Simulation summary

With SCAN, we obtain for In4AsN3 (space group P-43m) (remark: doubtful: it includes the strain energy of another functional's geometry) an alloy formation enthalpy from the F-43m parent compounds InAs and InN of 186.4 meV per atom.